Simulation summary

crystal	space group	case	functional	remark	result	experiment
tetragonal BaO₄W	-	-	HSE06+BSE	-	binding energy of the lowest direct exciton 2.076 eV; energy of the lowest bright exciton 4.645 eV; refractive index at 589 nm with excitons 1.919	refractive index 1.84 (tetragonal, at 1064 nm)
NiAs-type AlP	-	-	r²SCAN	-	bulk modulus 114 GPa	AlP (F-43m): bulk modulus 95 GPa
BrPbSeTl	R3m	-	LDA	-	mean electron effective mass 0.50 electron masses	-
Pt2Mo-type MoNi₂	Immm	-	r²SCAN	-	density 9.828 g/cm³; mean distance to the nearest neighbour 2.524 Å; lattice constant a 2.592 Å; lattice constant b 3.641 Å; lattice constant c 7.637 Å; mean distance from Mo to its 12 nearest neighbours 2.575 Å	-
W4B3C3	C2/m	2 + 2 superlattice	r²SCAN	-	volume 10.0 Å³ per atom	-
ordered MgAgAs₀.₅P₀.₅	P4mm	1/1 superlattice	LDA	doubtful: it includes the strain energy of another functional's geometry	formation energy -0.27 eV per atom	-
TaNbCo3Ru	P2/m	1 + 1 superlattice	mBEEF	doubtful	net magnetic moment 0.79 μB per atom	-
NiSiGe	P4/mmm	2 + 2 superlattice	LDA	-	volume 13.8 Å³ per atom	-